Computed values

Calculations on cubic Pd2In3Sn (Pn-3m) with r2SCAN yield a formation energy of -0.46 eV/atom.
With r2SCAN+D4, we obtain for tetragonal AcOI (P4/nmm) a density of 7.37 g/cm³ and an energy above competing phases of -183 meV/atom.
Calculations on ZrTa3C4 (Cmmm) with r2SCAN yield a net magnetic moment of 0.00 μB/atom.
With r2SCAN+U, we obtain for rhombohedral PbNiO3 (R3c) a largest atomic moment of 1.67 μB, a magnetisation of 0.00 T and a lead of parallel spins over the best other order of -45 meV per magnetic atom.
Calculations on hexagonal ThPd2Al3(11-21) (P6/mmm) with r2SCAN+rVV10 yield a surface energy of 1.88 J/m2.
With r2SCAN, we obtain for cubic LaLuMg2 (Fm-3m) a density of 5.27 g/cm³, an energy above competing phases of 30 meV/atom, a cohesive energy of 3.00 eV/atom and a states at Fermi level of 1.04 per eV per atom.
With HSE06, we obtain for tetragonal KH4F5 (P4/nbm) a calculated band gap of 10.00 eV.
With r2SCAN, we obtain for GdIr2P (P6222) a formation energy of -1.03 eV/atom.
Calculations on tetragonal RbLaBe4N4 (P4/nbm) with r2SCAN yield a density of 3.99 g/cm³, an energy above competing phases of -30 meV/atom and a cohesive energy of 5.06 eV/atom.
Calculations on tetragonal LaRuGe (P4/nmm) with PBE yield a formation energy of -0.68 eV/atom.
With r2SCAN, we obtain for cubic K2Ge2O3 (I2_13) a net magnetic moment of 0.00 μB/atom.
Calculations on tetragonal Sc2Rh3Bi (P4/mmm) with r2SCAN+rVV10 yield a calculated band gap of 0.00 eV.
Calculations on cubic ZrPt2Zn(1 1 1) (Fm-3m) with r2SCAN yield a work function of 4.70 eV.
With r2SCAN, we obtain for NpGeAs (P21/m) a net magnetic moment of 1.32 μB/atom.
With r2SCAN+rVV10, we obtain for triclinic NbOCl2F (P-1) a net magnetic moment of 0.00 μB/atom.
Calculations on zinc-doped GaSb containing 40 mol% AlSb, with a dopant concentration of 10^18 cm⁻³, after growth in 10^−3 bar of hydrogen at 520 °C and anion share 0.5 followed by annealing at 350 °C with r2SCAN (remark: in holes, at the solubility limit) yield a log10 of the doping limit per cm³ of 20.45.
With r2SCAN, we obtain for orthorhombic Ba2LaYPd4 (Pmm2) a calculated band gap of 0.00 eV.
Calculations on monoclinic Cd2Ga2S5 (C2) with HSE06+D3 yield a net magnetic moment of 0.00 μB/atom.
With HSE06, we obtain for trigonal Cs3ScV2O8 (P-3m1) a calculated least direct gap of 4.80 eV.
With r2SCAN, we obtain for monoclinic AcIr3B2(1 0 -1) (C2/m) a work function of 3.79 eV.
With ΔSCF r2SCAN with Berry-phase dipoles, we obtain for the 3C-SiC NV⁻ colour centre with Sn+Sn+Sn in side positions and strain components of (−1, −1, +2)% a Stark dipole along z of -0.132 D.
Calculations on interstitial H in LaNi4In (Cmmm) with r2SCAN yield a binding energy of one added H atom of 0.32 eV, a volume that one added H atom takes up of 3.8 Å³ and a change of the cell's net moment with one H atom added of 0.00 μB.
Calculations on tetragonal AcCuSi3 (I4mm) with r2SCAN yield a volume of 18.8 Å³/atom.
With r2SCAN, we obtain for trigonal BiCdSbO6 (P312) a volume of 13.5 Å³/atom.